Fe5Co2Ni3 [P4/mmm] (+2.25% shear strain between [001] and [110]) was studied in GGA-PBEsol, where its net magnetic moment μ equals 1.74 Bohr magnetons per atom.
Within PBE+D3(BJ), TaMoSe4 [Pmmn] (+3% biaxial strain in the (010) plane) is found to have a strain energy per atom of 21.14 meV per atom and a mean in-plane stress σ_∥ (positive = tensile) of 5.416 GPa.
K4Ag2AsBi [Amm2, no. 38] (-1.5% biaxial strain in the (001) plane) was studied in TPSS, where its theoretical lowest direct bandgap equals 1.357 eV.
A two-dimensional crystal of MoSTe was studied in GGA-PBE, where its a equals 3.365 Å, its mean distance to the closest neighbouring atom equals 2.532 Å and its thickness between the outermost atoms equals 3.377 Å.
A two-dimensional crystal of Sb2SeTe2 (+1% uniaxial strain along a shortest lattice vector) was studied in HSE06@PBE (remark: doubtful), where its E_vac − E_CBM equals 4.43 eV.
Within SevenNet-l3i5 (machine-learned potential), SnO [Cmce, no. 64] (remark: doubtful: it includes the strain energy of another functional's geometry) is found to have a formation enthalpy of -1.15 eV per atom. As measured, SnO (P4/nmm) has a formation enthalpy of -285.8 kJ/mol, or -1.481 eV/atom (298 K).
Within GGA-PBE, a two-dimensional crystal of NbS2 is found to have a mean distance to the closest neighbouring atom of 2.483 Å, a thickness between the outermost atoms of 3.076 Å, an a of 3.376 Å and a Nb-site bond length averaged over the 6 nearest neighbours of 2.483 Å.
Within GGA-PBE, ordered Sc0.8Al0.2N [I4/mmm, no. 139] is found to have an a of 3.154 Å, a c-axis lattice parameter of 22.08 Å, a crystal density of 4.186 g cm⁻³, a mean distance to the closest neighbouring atom of 2.150 Å, a d_min(Al–first shell) of 2.077 Å and a distance from Al to its farthest first-shell neighbor of 2.230 Å.